K2LaNb5O15 in P4/mbm, -3.6% biaxial strain in the (001) plane; DFT (PBEsol); lowest zone-center optical phonon frequency (negative if imaginary) -249.0 cm-1; orientationally averaged electronic relative permittivity ε_r,∞ 6.033; n_avg (long-wavelength limit, mean over directions) 2.456; refractive index difference n_e − n_o 0.100
Cs₂MgSi in Cmcm; DFT (PBEsol); lowest zone-center optical phonon frequency (negative if imaginary) 36.16 cm-1
Cs2TiClBr5 in I4mm; PET-OMat-S (machine-learned potential); lowest zone-center optical phonon frequency (negative if imaginary) 24.58 cm-1
K2SnI6 in Fm-3m; PET-MAD-S 1.6 (machine-learned potential); lowest zone-center optical phonon frequency (negative if imaginary) -36.00 cm-1